Y3PdAg2 (P4/mmm), on the lattice of Sc3PdAg2 | DFT-HSE06 | theoretical VBM–CBM gap: 0.00 eV